Formula  Symmetry  System  Theory  Remark  Result
2H-molybdenum disulfide  P6₃/mmc, #194  pair made of a Se atom occupying a S lattice site and a Se atom occupying a S lattice site (Se_{S}–Se_{S}), 2H polytype, at the measured lattice, charge 0, atom: S with 3 Mo at 2.40 Å, 5.5 Å from the defect  r2SCAN  -  ground-state partial charge on sulfur from Bader analysis -0.62 e; S Bader charge variation ΔQ with respect to the perfect lattice 0.00 e
adsorbed Al(CH₂CHCH₂)(C₂H₅)₂ on Al-terminated Ni₂Al₃(101̄1)  -  -  detailed balance with unit sticking on optB88-vdW//rev-vdW-DF2  the same calculation in rev-vdW-DF2 missed its lab check on binding energies  log10 of the desorption rate constant in s⁻¹ at 200 °C -6.3; log10 of the desorption rate constant in s⁻¹ at 300 °C -1.9; log10 of the desorption rate constant in s⁻¹ at 400 °C 1.2
amorphous In-Ga-O with In:Ga = 3:1  -  O atom (neighbours In at 2.08 Å (which has 5 O), In at 2.12 Å (5 O), In at 2.12 Å (5 O); 2.68 Å from the defect) at an O vacancy (charge +2; the missing O was bonded to 3 In; nearest metals In at 2.4 Å, In at 2.6 Å, In at 2.8 Å, In at 2.8 Å and Ga at 2.9 Å)  r2SCAN  such values missed their lab check; a learned potential made the glass  C_Q (e²qQ/h) of ¹⁷O 6.10 MHz; quadrupolar asymmetry 0.09
amorphous oxide with a metal composition of In:Ga:Zn = 4:2:3  -  O atom (bonded to 3 In and 1 Zn; 2.67 Å from the defect) at an O vacancy with one H 3.4 Å away (charge -1; as H on metal; the missing O was bonded to 1 In, 1 Ga and 2 Zn; the metals nearest to the vacant site are In at 1.4 Å, In at 2.1 Å, In at 2.1 Å, Zn at 3.0 Å and Ga at 3.4 Å)  HSE06 on r2SCAN geometries  such values missed their lab check; a learned potential made the glass; metals trap two of the electrons, and in HSE06 such forms are almost never as stable as charge +1  C_Q (e²qQ/h) of ¹⁷O 3.10 MHz
an O vacancy with added 2 H near the interface of SiO2 on the polar faces of 4H-SiC (model 3)  -  0.8 Å into the amorphous SiO2 from interface 1, the Si face, (0001), of 4H-SiC against SiO2  HISS  one site in one model; not checked against measurements  energy of the passivation reaction with atoms taken from or returned to H₂ molecules, for a Fermi level in the middle of the 4H-SiC band gap (negative when exothermic) -0.56 eV
H_O (one H on an O site) in amorphous In-Ga-Sn oxide with In:Ga:Sn = 1:1:1  -  mean over sites  r2SCAN + transition-state theory  a learned potential made the glass; not checked against measurements; in r2SCAN it would probably ionise first at some sites  base-10 logarithm of the transition-state-theory rate (per second) for metal-bound H to hydroxyl conversion over the lowest barrier, q = +1, 100 °C -1.9; base-10 logarithm of the transition-state-theory rate (per second) for metal-bound H to hydroxyl conversion over the lowest barrier, q = +1, 250 °C 2.3; base-10 logarithm of the transition-state-theory rate (per second) for metal-bound H to hydroxyl conversion over the lowest barrier, q = +1, 400 °C 4.7
amorphous SiOCN containing 11 atomic percent hydrogen (modeled as Si₄₀O₄₀N₁₈C₁₀H₁₄)  -  reaction Si-C + HCl → Si-Cl + H-C of one molecule with one Si-C bond, at one 2.02 Å bond picked as typical, with the attacked Si bonded to 2 O and 2 C, and the leaving C to 4 Si at angles of 100°, 110° and 122° to the bond  r2SCAN on r2SCAN+rVV10 geometries  not checked against measurements; the glass is a bond-switching model  energy of the molecular precursor state relative to the gas-phase molecule plus the empty glass -0.13 eV
amorphous Ga-Zn oxide (Ga:Zn = 1:2)  -  O atom (bonded to 2 Ga and 1 Zn; 3.83 Å from the defect) at interstitial H (charge -1; as a hydroxyl; nearest metals Zn at 2.3 Å, Zn at 2.4 Å, Zn at 2.6 Å, Zn at 2.7 Å and Ga at 3.0 Å)  r2SCAN  not checked against measurements; a learned potential made the glass; metals trap two of the electrons, and in HSE06 such forms are almost never as stable as charge +1; includes a lasting rearrangement of the glass; without the cell's charged background, about 0.2 eV higher per unit of positive charge; with the core hole its sign may differ  initial-state contribution to the O 1s binding energy shift from the average over O atoms in the defect-free film -0.19 eV; O 1s BE shift (initial state only, same atom, defective minus pristine) 0.01 eV
amorphous oxide with a metal composition of In:Ga:Zn = 1:2:1  -  Ga atom (bonded to 5 O; 3.08 Å from the defect) at interstitial H (charge -1; as a hydroxyl; nearest metals Ga at 2.5 Å, In at 2.7 Å, In at 3.0 Å, Ga at 3.1 Å and Zn at 3.1 Å)  r2SCAN  such values missed their lab check; a learned potential made the glass; it may ionize in a larger cell; metals trap two of the electrons, and in HSE06 such forms are almost never as stable as charge +1  ⁷¹Ga quadrupole coupling C_Q (eQV_zz/h) 9.2 MHz; quadrupolar asymmetry 0.88
complex of one nitrogen vacancy and 2 fluorine atoms near the interface of Si₃N₄ on the polar surfaces of Al₀.₂₅Ga₀.₇₅N  -  1.2 Å into the amorphous Si3N4 from interface 1, the metal face, (0001), of Al0.25Ga0.75N against Si3N4  r2SCAN  one site in one model; not checked against measurements  energy of reaction for passivation, with the atomic chemical potential fixed by F₂ molecules and EF at the centre of the Al₀.₂₅Ga₀.₇₅N band gap (negative if energy is released) -8.71 eV; passivation reaction energy (negative if exothermic) from 2 HF, releasing H2 (Fermi level at mid-gap of Al0.25Ga0.75N) -3.08 eV
non-crystalline InGaZnO₄  -  In atom (neighbours O at 2.14, 2.15, 2.16, 2.18, 2.19 and 2.20 Å; nearest metal Zn at 2.95 Å; 3.23 Å from the defect) at an O vacancy with one H 2.7 Å away (charge 0; as H on metal; the missing O was bonded to 1 In, 1 Ga and 1 Zn; the metals nearest to the vacant site are In at 2.0 Å, Zn at 2.1 Å, Zn at 2.3 Å, Zn at 3.1 Å and In at 3.2 Å)  LAK on r2SCAN geometries  a learned potential made the glass; the structure isn't a minimum in HSE06; it may ionize in a larger cell; this form is never the stable one in HSE06  atomic s spin population ρs in the PAW sphere 0.003 electrons; atomic p spin population (PAW sphere) 0.000 electrons; on-site d spin population (PAW sphere) 0.000 electrons
Al₂O₃ on InGaZn₄O₇ (both amorphous)  -  Zn atom (bonded to 4 O at 1.92 to 2.02 Å; 4.3 Å from the defect's centre; 5.1 Å into the amorphous InGaZn4O7 from the interface) at N on O's site with added H (charge +3; spin moment 1 μB; 5.8 Å into the amorphous InGaZn4O7 from the interface) in a stack  r2SCAN ΔSCF on HSE06 geometries  atoms' shifts narrowly missed their lab check; one small model of the interface; the mean of any spin-split line; includes a wider rearrangement of the stack; atoms move off their sites  EB(Zn 2p, with defect) − EB(Zn 2p, same atom without defect) 0.84 eV
Os₂Al₃  I4/mmm, #139  freestanding 3.09 nm (101) film, 51 atomic layers, both faces Al-terminated and cut 0.59 Å above the next Al layer, 300 K, current along [010]  RPBE on rescaled r2SCAN geometries  not checked against measurements; functionals differ widely on its moments  ballistic conductance per unit width 19.4 G₀/nm; Sharvin conductance per unit area 0.479 ×10¹⁵ S/m²; conductance per unit cross section relative to bulk in the ballistic limit 0.893; CRTA conductivity divided by the bulk value at identical τ 0.695; majority-spin fraction of the ballistic conductance 50 %
hydroxylated α-cristobalite SiO₂(101) (single silanols, 4.9 OH/nm²)  -  Sb atom (in C2H6NSb; bonded to N, and to O of the surface) of the adsorbed product of the step O-Sb(NMe2)2* + H → O-Sb(NMe2)* + HNMe2 (earlier: Sb(NMe2)3 binds at O-H and loses NMe2 as HNMe2), coverage 0.61 per nm²  r2SCAN ΔSCF on r2SCAN+rVV10 geometries  not checked against measurements; the product may have lower forms; about the mean of a spin-split line  initial-state part of the Sb 3d5/2 shift (relative to Sb bonded to 3 N in gaseous Sb(NMe2)3) 0.83 eV
amorphous In-Zn-O with In:Zn = 1:2  -  O atom (bonded to 1 In and 3 Zn at 1.98 to 2.08 Å), defect-free, quenched sample 4  LAK on r2SCAN geometries  such values missed their lab check; a learned potential made the glass  C_Q (e²qQ/h) of ¹⁷O 3.38 MHz
SiH₂ adsorbed on silicon-terminated IrSi(011) (lattice axes b < a < c) with a precoverage of 15.3 Si per nm²  -  1.57 nm² cell  RPBE//rev-vdW-DF2  the same calculation in rev-vdW-DF2 missed its lab check on clean surfaces; the surface itself rearranges; an adsorbed state may be short-lived; the layer is metastable  change in E_ads with respect to the pristine surface (positive = less strongly bound) 0.51 eV